| compound | case | theory | remark | result |
|---|---|---|---|---|
| decomposition of surface-bound MoF6 to surface-bound MoF5 and F on Mo(110) with 23.2 coadsorbed B atoms per nm² | supercell area of 1.12 nm² | RPBE//rev-vdW-DF2 | only an estimate, as no saddle converged | energy of the transition state relative to the gas-phase reactant -0.20 eV |
| bare tungsten(110) | reaction OctSH → C8H17S* + H* (OctSH = 1-octanethiol), surface cell area 1.48 nm² | r²SCAN+rVV10 | not checked against measurements | reaction energy (from the separated reactants to the adsorbed products, with the surface annealed) -4.27 eV |
| monoclinic P21/c HfO2 co-doped with La (12.5%) and W (6.25%) on the cation sublattice | zero pressure, one Hf26La4W2O64 SQS | GGA-PBEsol | not checked against measurements; the monoclinic phase is strongly distorted | calculated band gap (counting any defect levels) 2.8 eV |
| gas-phase reaction AsF3 + H2O → AsF2(OH) + HF | - | CCSD(T)//PBE0-D3(BJ) | not checked against measurements | reaction enthalpy at 298 K 13.4 kJ/mol |
| gaseous HfCp2H2 | name: bis(cyclopentadienyl)dihydridohafnium | PBE0-D3(BJ)//ωB97X-D3(BJ) | not checked against measurements | vertical ionization energy 8.65 eV; adiabatic ionization energy (the cation is rearranged) 6.72 eV; adiabatic electron affinity 0.29 eV; anion vertical detachment energy 0.40 eV |
| single indium atom on the (0001) face of ruthenium | - | r²SCAN+rVV10 | - | distance to the nearest Ru atom (at its lowest site) 2.73 Å; height above the clean surface's outermost atom (at its lowest site) 2.20 Å; Bader charge (at its lowest site) 0.37 e; magnitude of its Hirshfeld spin moment (at its lowest site) 0.00 μB |
| α-cristobalite SiO2(101) with 4.9 Q3 silanols (single Si-OH) per nm² | reaction O-HfCl3* + NH3 → O-HfCl2(NH2)* + HCl (co-reactant's ligand exchange; following O-H* + HfCl4 → O-HfCl3* + HCl; the grafted Hf is bonded to one O and one OH of the surface), 1.63 nm² supercell | ωB97M-V//r²SCAN+rVV10 | r2SCAN+rVV10 missed its lab check on barriers; the saddle may be that of another motion | activation barrier (from the adsorbed state) 1.91 eV; transition-state energy (relative to the separated reactants) 0.66 eV; reverse barrier (from the adsorbed products) 0.06 eV; overall barrier (largest rise from any state to a later one, desorption included) 2.14 eV |
| Hf(NMe2)4 adsorbed on fluorinated β-Ga2O3(010), with 2.9 terminal F and 8.7 bridging F per nm² | coverage 0.73 per nm², intact | r²SCAN+rVV10 | the surface is metastable, as it has a lower form; a bond of the surface opens | shortest bond from adsorbate Hf to surface F 2.14 Å; shortest bond from adsorbate N to surface Ga 2.00 Å; largest change in Hf-N bond length on adsorption 0.213 Å; largest change in C-N bond length on adsorption 0.046 Å; largest change in C-H bond length on adsorption -0.013 Å |